Calculated properties

We ran r2SCAN with HSE06 band edges on a substitutional Mo impurity at the Ga site in ordered Ga<sub>0.75</sub>Al<sub>0.25</sub>P (P-43m) (alloy with ordered site occupancies) (remark: such peaks were too low in GaN) and found that its emission peak energy for radiative electron capture in charge state +1 is 1.09 eV.
When Gd on Si's site in HfSiO4 (I41/amd) is calculated with r2SCAN with HSE06 band edges + a polaron self-interaction correction (remark: a charge may not be stable; such peaks were too low in GaN; this method missed its lab check on levels), the emission peak energy for radiative electron capture in charge state 0 is 3.47 eV.
When Hf on Al's site in Al4Sb3As (P-43m) (an ordered alloy) is calculated with r2SCAN+rVV10 with HSE06 band edges + a polaron self-interaction correction (remark: such peaks were too low in GaN; this method missed its lab check on levels), the emission peak energy for radiative hole capture in charge state 0 is 1.06 eV.
We ran r2SCAN+rVV10 with HSE06 band edges on interstitial Zn in ordered Mg<sub>0.75</sub>Cd<sub>0.25</sub>Te (P-43m) (alloy with ordered site occupancies) (remark: a lower state may be missing; such peaks were too low in GaN) and found that its emission peak energy for radiative hole capture in charge state 0 is 1.07 eV.
When a substitutional Pb impurity at the Cd site in wurtzite cadmium sulfide is calculated with r2SCAN+rVV10 with HSE06 band edges (remark: such peaks were too low in GaN), the emission peak energy for radiative electron capture in charge state +1 is 1.02 eV.
When interstitial Pd in ordered AlSb<sub>0.125</sub>As<sub>0.875</sub> (F-43m) (alloy with ordered site occupancies) is calculated with r2SCAN with HSE06 band edges (remark: a lower state may be missing; such peaks were too low in GaN), the emission peak energy for radiative electron capture in charge state +1 is 1.18 eV.
We ran r2SCAN with HSE06 band edges on interstitial Pd in InAl3As4 (P-43m) (an ordered alloy) (remark: a lower state may be missing; such peaks were too low in GaN) and found that its emission peak energy for radiative electron capture in charge state +1 is 1.71 eV.
We ran r2SCAN+rVV10 with HSE06 band edges on interstitial Mg in ordered GeSe<sub>0.75</sub>S<sub>0.25</sub> (P-1) (alloy with ordered site occupancies) (remark: a lower state may be missing; the guest may have taken a host atom's site; such peaks were too low in GaN) and found that its emission peak energy for radiative electron capture in charge state +1 is 0.46 eV.
We ran r2SCAN with HSE06 band edges on Pt on Hf's site in HfZrO4 (P21) (an ordered alloy) (remark: such peaks were too low in GaN) and found that its emission peak energy for radiative electron capture in charge state 0 is 1.25 eV.
We ran r2SCAN+rVV10 with HSE06 band edges on a substitutional Si impurity at the Sb site in stibnite antimony trisulfide (Pnma) (4c site, 5-fold coordinated by sulfur, average site–S distance 2.70 Å) (remark: such peaks were too low in GaN; this method missed its lab check on levels) and found that its emission peak energy for radiative hole capture in charge state -1 is 0.56 eV.